First-principles data

Calculations on tetragonal AlHg2CuS4 (I-4) with r²SCAN yield a low-frequency dielectric constant of 16.4.